Simulation summary

Task: estimate the harmonic transition-state theory on r²SCAN+rVV10//rev-vdW-DF2 result for the Langmuir–Hinshelwood step H2O* + Br* → HBr* + OH* on the Si-terminated (10-11) plane of hexagonal-phase MoSi2 (remark: the same calculation in rev-vdW-DF2 missed its lab check on barriers; the surface itself rearranges).
Answer: 200 °C forward rate constant per site at unit coverages, log10(k/s⁻¹) 7.1, 300 °C forward rate constant per site at unit coverages, log10(k/s⁻¹) 8.0 and 400 °C forward rate constant per site at unit coverages, log10(k/s⁻¹) 8.6

Task: estimate the harmonic transition-state theory on optB88-vdW//rev-vdW-DF2 result for the reaction Co(Me-amd)* + O* → Co(CH3NC(CH3)NCH2)* + OH* on Co(0001) (Me-amd: N,N'-dimethylacetamidinate) (remark: the same calculation in rev-vdW-DF2 missed its lab check on barriers).
Answer: 200 °C forward rate constant per site at unit coverages, log10(k/s⁻¹) -0.2, 300 °C forward rate constant per site at unit coverages, log10(k/s⁻¹) 2.0, 400 °C forward rate constant per site at unit coverages, log10(k/s⁻¹) 3.6 and log10 of the reverse rate constant in s⁻¹ at 300 °C, per site at unit coverages 1.0

Task: estimate the harmonic transition-state theory on rev-vdW-DF2 result for the reaction NiCp(NO)* → Ni(cyclo[CCHCHCHCH])(NO)* + H* on Ni/Si-terminated NiSi(111) (remark: this method missed its lab check on barriers).
Answer: lg(k_fwd/s⁻¹) at 200 °C -2.9, lg(k_fwd/s⁻¹) at 300 °C -0.2, lg(k_fwd/s⁻¹) at 400 °C 1.8, log10 of the reverse rate constant in s⁻¹ at 300 °C, per site at unit coverages -1.4 and log10 of the reaction probability per gas-surface collision at 300 °C 0.0

Task: estimate the harmonic transition-state theory on r²SCAN+rVV10//rev-vdW-DF2 result for the AlH3F* + TiF3* ⟶ TiHF3* + AlH2F* step at the Al-terminated γ-TiAl (110) slab (remark: the same calculation in rev-vdW-DF2 missed its lab check on barriers; a bond is so stretched that an adsorbate may be little more than its pieces; the energy of spin polarization is rev-vdW-DF2's; the barrier may be far too high, as the path may not begin at the reactant's lowest pose; the path may not begin at the reactant's pose; the slab's lower magnetic state isn't used).
Answer: 200 °C forward rate constant per site at unit coverages, log10(k/s⁻¹) 6.0, 300 °C forward rate constant per site at unit coverages, log10(k/s⁻¹) 7.1 and 400 °C forward rate constant per site at unit coverages, log10(k/s⁻¹) 7.9

Task: estimate the harmonic transition-state theory on r²SCAN+rVV10//rev-vdW-DF2 result for the reaction SiBr2Cl2* → SiBr2Cl* + Cl* on Si-terminated NbSi2(10-12) (remark: the same calculation in rev-vdW-DF2 missed its lab check on barriers; a lower path, on which other bonds change too, may exist).
Answer: lg(k_fwd/s⁻¹) at 200 °C 7.6, lg(k_fwd/s⁻¹) at 300 °C 8.5, lg(k_fwd/s⁻¹) at 400 °C 9.1, log10 of the reverse rate constant in s⁻¹ at 300 °C, per site at unit coverages -2.8 and log10 of the reaction probability per gas-surface collision at 300 °C -4.7

Q: What does harmonic transition-state theory on r²SCAN+rVV10//rev-vdW-DF2 give for *MoO2(C2H5)Cl + *H → *MoO2Cl + *C2H6 on Mo(110) (remark: the same calculation in rev-vdW-DF2 missed its lab check on barriers; further bonds break past the saddle)?
A: The 200 °C forward rate constant per site at unit coverages, log10(k/s⁻¹) is -1.7, the 300 °C forward rate constant per site at unit coverages, log10(k/s⁻¹) is 1.1, the 400 °C forward rate constant per site at unit coverages, log10(k/s⁻¹) is 3.0 and the log10 of the reverse rate constant in s⁻¹ at 300 °C, per site at unit coverages is 4.7.

Q: What does harmonic transition-state theory on r²SCAN+rVV10//rev-vdW-DF2 give for the hydrogenation of hfac* by CH3OH* to hfacH* and CH3O* on Ru(0001) (Hhfac: hexafluoroacetylacetone (enol), hfac: hexafluoroacetylacetonate) (remark: the same calculation in rev-vdW-DF2 missed its lab check on barriers; a lower minimum lies just before the saddle)?
A: The 200 °C forward rate constant per site at unit coverages, log10(k/s⁻¹) is 11.7, the 300 °C forward rate constant per site at unit coverages, log10(k/s⁻¹) is 11.6 and the 400 °C forward rate constant per site at unit coverages, log10(k/s⁻¹) is 11.6.

Q: What does harmonic transition-state theory on r²SCAN+rVV10//rev-vdW-DF2 give for CH3N(ads) → CH2N(ads) + H(ads) on the Rh(111) surface (remark: the same calculation in rev-vdW-DF2 missed its lab check on barriers; the slab's lower magnetic state isn't used)?
A: The lg(k_fwd/s⁻¹) at 200 °C is 5.1, the lg(k_fwd/s⁻¹) at 300 °C is 6.5, the lg(k_fwd/s⁻¹) at 400 °C is 7.4 and the log10 of the reverse rate constant in s⁻¹ at 300 °C, per site at unit coverages is 6.2.

Task: estimate the harmonic transition-state theory on rev-vdW-DF2 result for the reaction Ti(N(CH3)2)(NH2)(Cp)* → Ti(N(CH3)2)Cp(NH)* + H* on N/Ti-terminated TiN(100) (remark: this method missed its lab check on barriers).
Answer: lg(k_fwd/s⁻¹) at 200 °C 4.2, lg(k_fwd/s⁻¹) at 300 °C 5.7, lg(k_fwd/s⁻¹) at 400 °C 6.7 and log10 of the reverse rate constant in s⁻¹ at 300 °C, per site at unit coverages 7.5

Task: estimate the harmonic transition-state theory on RPBE//rev-vdW-DF2 result for CHC* dissociation to C2* + H* on the HfN(100) surface exposing both Hf and N (remark: the program warned about an electronic state).
Answer: lg(k_fwd/s⁻¹) at 200 °C -2.3, lg(k_fwd/s⁻¹) at 300 °C 0.4, lg(k_fwd/s⁻¹) at 400 °C 2.3 and log10 of the reverse rate constant in s⁻¹ at 300 °C, per site at unit coverages 1.8

Task: estimate the harmonic transition-state theory on r²SCAN+rVV10//rev-vdW-DF2 result for the reaction H2* + F* → HF* + H* on Si-terminated IrSi(011) (axes b < a < c) (remark: the same calculation in rev-vdW-DF2 missed its lab check on barriers).
Answer: 200 °C forward rate constant per site at unit coverages, log10(k/s⁻¹) -5.2, 300 °C forward rate constant per site at unit coverages, log10(k/s⁻¹) -2.6, 400 °C forward rate constant per site at unit coverages, log10(k/s⁻¹) -0.9 and log10 of the reverse rate constant in s⁻¹ at 300 °C, per site at unit coverages 7.8

Q: What does harmonic transition-state theory on rev-vdW-DF2 give for the reaction Ru(acac)(CO)* → Ru(acac)* + CO* on Al-terminated RuAl(100) (acac: acetylacetonate) (remark: this method missed its lab check on barriers; the saddle has no imaginary mode on a rigid slab; the barrier may be too low, as DFT didn't follow the whole path)?
A: The lg(k_fwd/s⁻¹) at 200 °C is -11.8, the lg(k_fwd/s⁻¹) at 300 °C is -7.6, the lg(k_fwd/s⁻¹) at 400 °C is -4.6 and the log10 of the reverse rate constant in s⁻¹ at 300 °C, per site at unit coverages is 3.4.

Q: What does harmonic transition-state theory on rev-vdW-DF2 give for CH2CH(ads) → C2H2(ads) + H(ads) on the Cu(111) surface (remark: this method missed its lab check on barriers)?
A: The lg(k_fwd/s⁻¹) at 200 °C is 5.2, the lg(k_fwd/s⁻¹) at 300 °C is 6.4, the lg(k_fwd/s⁻¹) at 400 °C is 7.4 and the log10 of the reverse rate constant in s⁻¹ at 300 °C, per site at unit coverages is 6.3.

Q: What does harmonic transition-state theory on optB88-vdW//rev-vdW-DF2 give for CF3C(O)CC(CF3)O(ads) → CF2C(O)CC(CF3)O(ads) + F(ads) on the Ir(211) surface (remark: the same calculation in rev-vdW-DF2 missed its lab check on barriers)?
A: The lg(k_fwd/s⁻¹) at 200 °C is 4.5, the lg(k_fwd/s⁻¹) at 300 °C is 6.0, the lg(k_fwd/s⁻¹) at 400 °C is 7.0 and the log10 of the reverse rate constant in s⁻¹ at 300 °C, per site at unit coverages is 1.6.

Task: estimate the harmonic transition-state theory on rev-vdW-DF2 result for CH3CH(CH2)NCHCNC(CH2)CH3(ads) → CH3C(CH2)NCCHN(ads) + CH3CHCH2(ads) on δ-Ni2Si(100) with Ni termination, axes b < a < c (remark: this method missed its lab check on barriers).
Answer: lg(k_fwd/s⁻¹) at 200 °C 2.1, lg(k_fwd/s⁻¹) at 300 °C 4.3, lg(k_fwd/s⁻¹) at 400 °C 5.8 and log10 of the reverse rate constant in s⁻¹ at 300 °C, per site at unit coverages -0.9

Task: estimate the harmonic transition-state theory on RPBE//rev-vdW-DF2 result for CH3NCCH2* dissociation into CH3N* and CH2C* on the Al/Ni-terminated NiAl(110) surface.
Answer: lg(k_fwd/s⁻¹) at 200 °C 0.5, lg(k_fwd/s⁻¹) at 300 °C 2.7, lg(k_fwd/s⁻¹) at 400 °C 4.3, log10 of the reverse rate constant in s⁻¹ at 300 °C, per site at unit coverages 1.3 and log10 of the reaction probability per gas-surface collision at 300 °C -10.6